Calculated properties

compound; space group; system; theory; remark; result
gas-phase dissociation MoH2F4⁺ (rearranged) → MoHF4⁺ (rearranged) + H; -; -; ωB97M-V//ωB97X-D3(BJ); "not checked against measurements; spin-contaminated; lacks the spin-orbit correction"; D(0 K) 2.57 eV
otherwise H-covered Si(001)-2×1; -; "reaction SiH2Cl2(g) → SiH2Cl* + Cl* (dissociative adsorption; SiH2Cl goes to the As atom and Cl to the Si atom) at the two atoms of one dimer (bare Si and bare As), 2.36 nm² cell"; RPBE//r2SCAN+rVV10; not checked against measurements; "adsorption energy before reaction (negative if bound) 0.27 eV; energy change on going from the separated reactants to the product 0.43 eV"
a-InZnO (In:Zn = 2:1); -; In atom (bonded to 6 O at 2.11 to 2.26 Å), undefected host, quenched structure no. 2; LAK on r2SCAN geometries; "such values missed their lab check, which had only other elements; a learned potential made the glass"; nuclear quadrupole interaction constant C_Q(¹¹⁵In) 157 MHz
reaction AlH3(N(CH3)3)* → AlH3* + N(CH3)3* on Al/Ni-terminated NiAl(110) precovered with 1.8 (Cp) per nm²; -; periodic surface cell of 1.64 square nanometres; harmonic transition-state theory on RPBE//rev-vdW-DF2; "only an estimate, as no saddle converged; may be too fast, as any rise to the separated fragments isn't counted"; "log10(kf/s⁻¹) at 200 °C 10.8; log10(kf/s⁻¹) at 300 °C 11.4; log10(kf/s⁻¹) at 400 °C 11.8; log10 of the reactive sticking coefficient at 300 °C, neglecting site blocking by the layer -0.2"
LaPdSn2; Cmcm, orthorhombic; r2SCAN-optimized geometry with lattice parameters a < c < b; r2SCAN with spin–orbit coupling + Boltzmann transport with a constant mean free path; "the same calculation in r2SCAN missed its lab check; so anisotropic that a polycrystal's value can lie far from the mean"; "295 K Hall concentration (unsigned, from the mean Hall coefficient) 2.06 ×10²² cm⁻³; ratio of Hall mobility to mean free path (in nm) at 295 K 1.55 cm²/Vs"
β-Ga2O3 (C2/m) with Ce on 2.5% of the Ga sites (9.5×10²⁰ cm⁻³); -; periodic array of neutral dopants, site beside 6 O, at the undoped r2SCAN lattice, no spin-orbit coupling; LAK on r2SCAN geometries; "not checked against measurements; dopant states pin the Fermi level, so the carrier count is an estimate"; "band velocity relative to the undoped band's (corrected for the array's band folding, conduction band, at the level that 0.5 electrons per dopant would reach) 0.98; spectral weight kept by the unfolded band (conduction band, at the level that 0.5 electrons per dopant would reach) 91 %; share of the band on Ce (conduction band, at the level that 0.5 electrons per dopant would reach) 2.3 %; share of the band on the replaced atom before doping (conduction band, at the level that 0.5 electrons per dopant would reach) 1.4 %"
the aqueous cleavage of the Ge-H bond of GeH(SiH3)2-H (a cluster model of SiGe) by water; -; 3 further explicit waters, in pure water, direct path with no adduct; ωB97M-V/C-PCM//B3LYP-D4; this method missed its lab check; "reactant-complex free energy at 25 °C, referenced to the free reactants 27.6 kJ mol⁻¹; transition-state Gibbs energy with respect to the separated reactants at 25 °C (Ge-O bond forming, Ge-H bond breaking, 4 hydrogen transfers) 200.5 kJ mol⁻¹; relative Gibbs energy of the post-reaction complex (25 °C, separated reactants as zero) 32.9 kJ mol⁻¹"
H(ads) on Rh(111) predosed with H to 5.1 atoms per nm²; -; periodic surface cell of 1.57 square nanometres; rev-vdW-DF2; "this method missed its lab check on clean surfaces; the clean surface's cell may differ in width"; change in E_ads with respect to the pristine surface (positive = less strongly bound) 0.02 eV
InGaZnO4 in the amorphous state; -; "In atom (bonded to 5 O and 1 H; to 6 O without the defect; 2.22 Å from the defect) at an O vacancy holding two H (charge +2; as one H on metal and a hydroxyl; the missing O was bonded to 3 In and 1 Ga; nearest metals In at 2.1 Å, In at 2.2 Å, Ga at 2.3 Å, In at 2.4 Å and Ga at 3.4 Å)"; HSE06 on r2SCAN geometries; "such values missed their lab check, which had only other elements; a learned potential made the glass"; nuclear quadrupole interaction constant C_Q(¹¹⁵In) 179 MHz
stack of α-In2Se3 (fourfold side down), α-In2Se3 (fourfold side down) and α-In2Se3 (fourfold side up) (bottom to top) in AbBcA BaAcB AcBbA stacking; -; bottom-up stacking notation, uppercase anions; HSE06 on r2SCAN+rVV10 geometries; not checked against measurements; "VB maximum at 0.33 of the Γ-to-M segment (upper vacuum level set to zero) -5.506 eV; projected weight of the highest-energy valence band state on layer 1 from the bottom 0.00 %; projected weight of the highest-energy valence band state on layer 2 from the bottom 50 %; projected weight of the highest-energy valence band state on layer 3 from the bottom 50 %; conduction band minimum at Γ relative to the top vacuum level -5.347 eV; fraction of the CBM probability density in layer 1 from the bottom 93 %"
Ce-substituted polar orthorhombic ZrO2 (6.25% of cation sites) with plane-by-plane dopant filling of adjacent cation planes normal to the Pca2_1 c axis; -; polarization flipped uniformly in a stress-free Zr30Ce2O64 cell, Pbcm route with oxygen moving to the other side of the cation planes; HSE06 on r2SCAN+rVV10 geometries; not checked against measurements; ferroelectric switching energy barrier 161.0 meV per formula unit
Sc-doped wurtzite AlN (41.7% of cations replaced), dopants in full columns along [0001]; -; stress-free conditions, Al28Sc20N48 computational cell, 48 formula units reversing polarization by the lowest-barrier unconstrained path located; HSE06 on r2SCAN+rVV10 geometries; -; computed electronic band gap (at the transition state) 2.84 eV
F-covered monoclinic ZrO2(-111), 18.0 F atoms/nm²; -; top Zr atom (originally bonded to already come out onto the surface, 6.4 Å from its site, and has 6 F) carrying 1 C2H5 (the surface has 1 F fewer), after surface restructuring, in a cell of 1.33 nm²; r2SCAN+rVV10; "includes a rearrangement of the surface; the surface has many rebuilt forms, and lower ones may exist; the surface is metastable, as it has a lower form"; "QTAIM charge of the Zr atom 2.61 e; total Bader charge on the ligands -0.32 e; Zr atom outward displacement -2.66 angstrom; minimum Zr-surface bond length 2.05 angstrom; residual coordination number of the Zr atom to the surface 7"
Al; Fm-3m, cubic; under uniaxial compression along [111], all other stress components relaxed; r2SCAN meta-GGA; -; transverse strain along [1-10] at 12% compressive strain 5.7 %
Al3Ru2; I4/mmm, tetragonal; off-stoichiometric, +0.2 at.% Ru; RPBE + dilute-defect thermodynamics; "the same calculation in r2SCAN missed its lab check on diffusion in compounds; a lower path may exist; uses lower magnetic states in which it wasn't relaxed"; effective activation energy for Ru interstitial-mediated diffusion in the basal plane at 300 °C (formation + migration) 4.93 eV
dissociation of adsorbed Hf(NH)I2 into adsorbed Hf(NH)I and I on the Hf/N-terminated HfN(100) surface; -; -; harmonic transition-state theory on optB88-vdW//rev-vdW-DF2; "the same calculation in rev-vdW-DF2 missed its lab check on barriers; the program warned about an electronic state"; "log10(kf/s⁻¹) at 200 °C 10.0; log10(kf/s⁻¹) at 300 °C 10.5; log10(kf/s⁻¹) at 400 °C 10.8; log10(k_rev/s⁻¹) at 300 °C, per site at unit coverages 9.4"
adsorbed W(CO)6 on the Si0.5Ge0.5(100)-2×1 surface with singly Cl-terminated dimers (one Cl per dimer atom); -; non-dissociative adsorption, θ = 0.82 nm⁻²; r2SCAN+rVV10; one random arrangement of the alloy; "shortest nonbonded distance from O of the adsorbed species to Ge of the substrate surface 3.30 angstrom; largest change in W-C bond length on adsorption -0.013 angstrom"
Hf0.5Zr0.5O2 (T phase, P42/nmc symmetry); -; polar-phase (101) in-plane lattice, ε∥ = -3%, this phase in its lowest-energy epitaxial orientation, single quasirandom Hf16Zr16O64 supercell; r2SCAN+rVV10; -; "volume per cation 32.51 Å³; mean in-plane stress (tensile positive) -11.0 GPa"
the aqueous cleavage of the Si-O bond of Si(OH)F2-OSiH3 (a cluster model of SiO2) by H2PO4⁻; -; 3 further explicit waters, etchant at 1 mol/L, an alternative to the lowest path found, associative path; r2SCAN-D4/SMD//B3LYP-D4; this method missed its lab check; Gibbs free energy barrier at 25 °C (largest rise from the reactants or any preceding minimum) 38.9 kJ mol⁻¹
gas-phase reaction AsH2Me → AsH + CH4; -; -; r2SCAN-D4//PBE0-D3(BJ); not checked against measurements; reaction enthalpy at 298 K 114.2 kJ mol⁻¹
combined attack of HF and H3O⁺ on a Si(OH)3-OSi(OH)F2 cluster representing SiO2 with Si–O bond rupture in aqueous medium; -; 1 M pre-complexed etchant, +3 explicit H2O, associative route; PBE0-D3(BJ)/SMD//B3LYP-D4; "this method missed its lab check; in ωB97M-V/SMD it lies below a neighboring minimum, so is no barrier from that side"; ΔG of TS2 vs. separated reactants (H transfer, 25 °C) 26.5 kJ mol⁻¹
polar Pca2₁ HfO2 containing Gd on 6.25% of cation sites together with compensating O-site vacancies on 1.56% of O sites; -; (111) film with εxx = εyy = 0% in the film plane, one quasirandom Hf30Gd2O63 supercell, monodomain, index 1 for the long axis, index 3 for the polarization direction relative to fluorite; DFT-LDA; not checked against measurements; "elastic stiffness constant C44 89 GPa; elastic stiffness constant C55 88 GPa; elastic stiffness constant C66 126 GPa"
amorphous InGaZnO_x (In/Ga/Zn molar ratio 4/1/1); -; O atom (bonded to 1 In and 3 Zn at 1.97 to 2.14 Å), undefected host, quenched structure no. 1; LAK on r2SCAN geometries; "such values missed their lab check; a learned potential made the glass"; ¹⁷O quadrupolar coupling constant C_Q 1.83 MHz
gas-phase ion-pair formation e⁻ + ZnMe(nBu) → ZnMe⁻ + nBu⁺ (rearranged) + e⁻; -; -; ωB97M-V//ωB97X-D3(BJ); not checked against measurements; thermochemical onset at 0 K 9.08 eV
vacuum-separated HfO2 (001) slab containing 6 cation planes and constructed from the non-centrosymmetric orthorhombic structure (space group Pca2_1); -; polarization along c, 1 Cl⁻ adsorbed on the positive surface and 1 H⁺ on the negative surface per 26 Å² cell; r2SCAN on r2SCAN+rVV10 geometries; "not checked against measurements; sensitive to the arrangement of H"; vacuum level offset ΔE_vac (positive polar face minus negative polar face) 0.40 eV
reactant complex of the gas-phase reaction HfCpCl3 + cyclo[NHSiH2NHSiH2] → Hf(cyclo[NSiH2NHSiH2])Cl3 + CpH; -; "singlet; second reactant: a molecular model of a silazane ring of two Si; surface modeled: silicon nitride"; ωB97M-V//ωB97X-D3(BJ); "not checked against measurements; a structure keeps a stray imaginary mode"; enthalpy relative to the separated reactants at 298 K -55.2 kJ mol⁻¹
CH4 on the mono-H-terminated diamond(100)-(2×1) surface, one H per dimer atom; -; non-dissociative adsorption, θ = 0.99 nm⁻²; rev-vdW-DF2//r2SCAN+rVV10; not checked against measurements; E_slab+ads − E_slab − E_ads,free -0.10 eV
indium-doped GaN, rocksalt phase, doping level 33.3% of cation sites; -; 0 GPa, Ga32In16N48 quasirandom supercell, single configuration; DFT-LDA; the same calculation in r2SCAN+rVV10 missed its lab check; total energy relative to the wurtzite structure 722.8 meV per formula unit
gas-phase ion-pair formation e⁻ + SnMe3(dmp) → SnMe2(dmp)⁺ + CH3⁻ + e⁻; -; dmp: 3-dimethylaminopropyl; PBE0-D3(BJ)//ωB97X-D3(BJ); not checked against measurements; thermochemical onset at 0 K 7.33 eV
R-stacked WS2(top)/MoS2(bottom) bilayer in the AbA CaC registry; -; planes listed from the bottom, A/B/C for anions, layers strained to share one in-plane unit cell, doped via symmetric top and back gates, Fermi-Dirac smearing of 300 K, atomic coordinates frozen; rev-vdW-DF2; not checked against measurements; electronic free energy relative to AbA BcB stacking at an electron density of 3×10¹³ cm⁻² -0.02 meV per unit cell
In2O3 in the amorphous state; -; O atom (neighbours In at 2.04 Å (which has 5 O), In at 2.06 Å (6 O), In at 2.06 Å (5 O)), sample 2, generated by quenching, no defect introduced, smeared by 1 eV, energy axis anchored to the peak position measured for ZnO; LAK with a full core hole on r2SCAN geometries; "such values missed their lab check; a learned potential made the glass"; "O K-edge absorption threshold (taken at a cross-section of 0.25 Mb) 531.38 eV; centre of gravity of the oxygen K-edge X-ray absorption spectrum over 528–548 eV 538.13 eV; O K-edge XAS peak position (1st of 3 peaks) 533.1 eV; O K-edge NEXAFS peak energy (2nd peak out of 3) 535.6 eV; O K-edge XANES peak position (peak 3 of 3) 537.2 eV"
aqueous cleavage of the Si-H bond of Si(SiH3)(PH2)(OH)-H (a cluster model of silicon with phosphorus) by F⁻; -; associative pathway, 3 additional explicit waters, etchant concentration 1 mol/L; DLPNO-CCSD(T)/CBS//B3LYP-D4 plus ωB97M-V/SMD solvation; "this method missed its lab check; no saddle was found, so a constrained structure stands in for it"; Gibbs energy of the Si–H cleavage transition state (TS2) at 25 °C measured from the reactants at infinite separation 94.1 kJ mol⁻¹